At the optB88-vdW//r²SCAN+rVV10 level, the reaction MoO2Br* + H2 → MoHOBr(OH)* on TiN(111) with a complete layer of O on the next layer's N sites and H on every third O, carrying the product of O-H* + MoO2Br2 → O-MoO2Br* + HBr (in-plane cell area 0.93 nm²) (remark: not checked against measurements; other bonds change too; the reference surface relaxed to a lower form) shows a reaction energy (from the separated reactants to the adsorbed products) of 0.28 eV.
At the ωB97M-V//r²SCAN+rVV10 level, HfCl4 adsorbed on a full inhibitor layer of (dimethylamino)trimethylsilane (bound by SiMe3(NMe2) + H* → SiC3H9* + C2H7N; 3.4 per nm²), less one molecule per cell, on silicon (100)-(2×1) surface in which every dimer carries one OH group and one hydrogen atom (OH always on the same side of the row) (in-plane cell area 1.18 nm²) (remark: not checked against measurements) shows a molecular adsorption energy (negative if bound) of -1.21 eV.
At the r²SCAN+rVV10 level, the reaction C2H5S* → C2H5* + S* at a full inhibitor layer of diethyl sulfide (bound by Et2S → C2H5S* + C2H5*; 2.5 per nm²) on bare Ru(0001) (1.57 nm² cell) (remark: this method missed its lab check on layers' densities and losses; the products may lie far above their lowest places) shows a reaction energy (to the adsorbed products) of -0.40 eV.
At the HSE06-D3(BJ)//r²SCAN+rVV10 level, SiCl4 adsorbed on amorphous HfO2 with 6.7 OH/nm² (in-plane cell area 1.19 nm²) (remark: not checked against measurements; one patch of a glass that a learned potential made) shows a molecular adsorption energy (negative if bound) of -1.65 eV.
According to transition-state theory on rev-vdW-DF2//r²SCAN+rVV10, the reaction MoCl5 → MoCl4* + Cl* at a full inhibitor layer of FC6H4NH2 (bound by FC6H4NH2 + OH* → C6H5NF* + H2O; 3.6 per nm²), less one molecule per cell, on amorphous Al2O3 with 7.2 OH/nm² (at a gas pressure of 10 Pa, in a 1.11 nm² simulation cell) (remark: not checked against measurements; an unconfirmed saddle; in the adsorbed product the ligand only bridges to the surface; one patch of a glass that a learned potential made; the product can fall back, so it assumes a further step that takes 1 s; the slab has a lower form; with estimated vibrations) has a log10 of the net rate per site in s⁻¹, ignoring competing reactions (250 °C) of -5.2, a log10 of the net rate per site in s⁻¹, ignoring competing reactions (400 °C) of -7.1 and a log10 of the net rate per site in s⁻¹, ignoring competing reactions (550 °C) of -8.3.
According to transition-state theory on optB88-vdW//r²SCAN+rVV10, the reaction MoO2(acac)2 → MoO(acac)2* + O* (MoO2(acac)2 = bis(acetylacetonato)dioxomolybdenum) at a full inhibitor layer of (dimethylamino)trimethylsilane (bound by SiMe3(NMe2) → SiC5H14N* + ½ H2; 2.0 per nm²) on clean W(110) surface (at a gas pressure of 10 Pa, in a 1.48 nm² simulation cell) (remark: not checked against measurements; the inhibitors move aside, over an unknown barrier; with estimated vibrations) has a Arrhenius activation energy of the reaction from the adsorbed state (250 °C) of 1.00 eV, a log10 of the rate constant of the reaction from the adsorbed state in s⁻¹ (250 °C) of 3.8, a log10 of the reverse rate constant in s⁻¹ (250 °C) of -0.4 and a log10 of the reaction probability per collision (250 °C) of 0.0.
At the optB88-vdW//r²SCAN+rVV10 level, the reaction Ge-H* + MoCl5 → Ge-MoCl4* + HCl at a full inhibitor layer of (dimethylamino)trimethylsilane (bound by SiMe3(NMe2) + H* → SiC3H9* + C2H7N; 3.3 per nm²) on OH/H-terminated Si0.5Ge0.5(100) (Si-OH and Ge-H on every dimer, alternating from side to side along the row) (in-plane cell area 1.22 nm²) (remark: not checked against measurements; an electron may have moved between the precursor and the surface; from a constrained structure, not a true saddle; one random arrangement of the alloy) shows a transition-state energy (relative to the separated reactants) of 3.27 eV, an activation barrier (from the adsorbed state) of 4.17 eV and a shift of the transition-state energy by the inhibitor (inhibited less uninhibited surface, each at its best site) of 4.06 eV.
At the transition-state theory on HSE06-D3(BJ)//r²SCAN+rVV10 level, bis(ethylbenzene)molybdenum adsorbed on amorphous SiO2 functionalized with 4.1 Si-CH3 groups per square nanometer (at a gas pressure of 10 Pa, in a 1.45 nm² simulation cell) (remark: not checked against measurements; one patch of a glass that a learned potential made; the slab may have a lower form) shows a log10 of the equilibrium fractional coverage by the intact molecule, ignoring reactions (250 °C) of -7.0.
At the rev-vdW-DF2//r²SCAN+rVV10 level, the reaction C4H9S* → C4H8S + H* at a full inhibitor layer of diethyl sulfide (bound by Et2S → C4H9S* + ½ H2; 2.7 per nm²) on clean Cu(111) surface (in-plane cell area 1.48 nm²) (remark: r2SCAN+rVV10 missed its lab check on layers' densities and losses) shows an activation barrier of 1.18 eV, a reaction energy (to the adsorbed products) of 0.49 eV, a reaction energy (to the separated products) of 1.22 eV and a desorption energy of the gaseous product of 0.73 eV.
According to optB88-vdW//r²SCAN+rVV10, the reaction Si-H* + Hf(OtBu)4 → Si-OtBu* + HfH(OtBu)3 (Hf(OtBu)4 = tetrakis(tert-butoxo)hafnium) on SiC (4H polytype, (0001) surface, one H bound to each top Si) (in-plane cell area 1.56 nm²) (remark: r2SCAN+rVV10 missed its lab check on barriers; a lower path may exist; on the hexagonally stacked one of this polytype's two terraces) has an activation barrier (from the adsorbed state) of 2.88 eV and a transition-state energy (relative to the separated reactants) of 1.91 eV.
According to transition-state theory on ωB97M-V//r²SCAN+rVV10, the reaction [C6H6N]* + Ru(EtCp)2 → EtCp* + [C6H6N]Ru(EtCp) (Ru(EtCp)2 = bis(ethylcyclopentadienyl)ruthenium) at a full inhibitor layer of aniline (bound by aniline + OH* → C6H6N* + H2O; 3.3 per nm²) on hydroxylated hexagonal La2O3(0001) slab with a surface OH concentration of 10.0 nm⁻² (at a gas pressure of 10 Pa, in a 1.20 nm² simulation cell) (remark: not checked against measurements; from a constrained structure, not a true saddle; the final products' energy is unknown; the slab has a lower form; the surface has many forms, and lower ones may exist; with estimated vibrations) has a log10 of the net rate per site in s⁻¹, ignoring competing reactions (150 °C) of -60.4, a log10 of the net rate per site in s⁻¹, ignoring competing reactions (250 °C) of -49.1 and a log10 of the net rate per site in s⁻¹, ignoring competing reactions (350 °C) of -41.5.
According to rev-vdW-DF2//r²SCAN+rVV10, tetrakis(dimethylamido)hafnium adsorbed on hydroxylated rutile SnO2(110), with 4.7 terminal OH and 4.7 bridging OH per nm² (in-plane cell area 1.29 nm²) (remark: not checked against measurements; a lower, reacted state exists; an electron probably moves on adsorption; sensitive to the slab's thickness) has a molecular adsorption energy (negative if bound) of -1.30 eV.
At the transition-state theory on HSE06-D3(BJ)//r²SCAN+rVV10 level, the reaction Ru(tmm)(CO)3 → Ru(tmm)(CO)2* + CO (Ru(tmm)(CO)3 = tricarbonyl(trimethylenemethane)ruthenium) at a full inhibitor layer of bis(dimethylamino)dimethylsilane (bound by SiMe2(NMe2)2 + H* → SiC4H12N* + C2H7N; 2.0 per nm²) on a-MoO3 with 4.1 OH/nm² (Mo native oxide model) (at a gas pressure of 10 Pa, in a 1.46 nm² simulation cell) (remark: not checked against measurements; a structure isn't fully relaxed; from a constrained structure, not a true saddle; one patch of a glass that a learned potential made; with estimated vibrations) shows a log10 of the net rate per site in s⁻¹, ignoring competing reactions (150 °C) of -19.7, a log10 of the net rate per site in s⁻¹, ignoring competing reactions (250 °C) of -15.9 and a log10 of the net rate per site in s⁻¹, ignoring competing reactions (350 °C) of -13.3.
According to transition-state theory on rev-vdW-DF2//r²SCAN+rVV10, the reaction HfCl4 → HfCl3* + Cl* at a full inhibitor layer of aniline (bound by aniline → aniline*; 1.3 per nm²) on clean Ir(111) surface (at a gas pressure of 10 Pa, in a 1.59 nm² simulation cell) (remark: not checked against measurements; with estimated vibrations) has a Arrhenius activation energy of the reaction from the adsorbed state (250 °C) of 0.47 eV, a log10 of the rate constant of the reaction from the adsorbed state in s⁻¹ (250 °C) of 8.6, a log10 of the reverse rate constant in s⁻¹ (250 °C) of 8.2 and a log10 of the forward rate per site in s⁻¹, ignoring the reverse reaction (250 °C) of 4.1.
At the optB88-vdW//r²SCAN+rVV10 level, MoO2Cl2 adsorbed on a full inhibitor layer of (dimethylamino)trimethylsilane (bound by SiMe3(NMe2) + H* → SiC3H9* + C2H7N; 2.8 per nm²) on wurtzite ZnO(0001) surface hydroxylated with 5.6 OH/nm² at bridging sites (in-plane cell area 1.44 nm²) (remark: not checked against measurements; the polar slab has an unscreened field) shows a molecular adsorption energy (negative if bound) of -0.36 eV.
According to RPBE//r²SCAN+rVV10, tetrakis(ethylmethylamido)hafnium adsorbed on bare NiSi(010), in the setting Pnma, whose b is the shortest axis (2.26 nm² cell) (remark: not checked against measurements; the slab has a lower form) has a molecular adsorption energy (negative if bound) of 0.93 eV.
According to transition-state theory on optB88-vdW//r²SCAN+rVV10, tricarbonyl(trimethylenemethane)ruthenium adsorbed on a full inhibitor layer of butanethiol (bound by BuSH → C4H9S* + ½ H2; 5.0 per nm²), less one molecule per cell, on O-precovered Mo(110) (θ = 0.5 ML, threefold hollows, 2×1 structure) (at a gas pressure of 10 Pa, in a 1.82 nm² simulation cell) (remark: not checked against measurements; the reference layer relaxed to a lower form; with estimated vibrations) has a log10 of the equilibrium fractional coverage by the intact molecule, ignoring reactions (250 °C) of -8.4.
According to transition-state theory on rev-vdW-DF2//r²SCAN+rVV10, the reaction WF5* + H2 → WHF4* + HF on disordered RuO2 layer on Ru(0001), with 3.8 OH per nm² (a model of ruthenium's native oxide), carrying the product of WF6 → WF5* + F* (with further changes of bonds) (at a gas pressure of 10 Pa, in a 1.57 nm² simulation cell) (remark: not checked against measurements; its electronic state is in doubt; one patch of a glass that a learned potential made; the precursor's own reaction is doubtful) has a Arrhenius activation energy of the reaction from the adsorbed state (250 °C) of 1.52 eV, a log10 of the rate constant of the reaction from the adsorbed state in s⁻¹ (250 °C) of -3.8, a log10 of the reverse rate constant in s⁻¹ (250 °C) of 10.5 and a log10 of the reaction probability per collision (250 °C) of -17.1.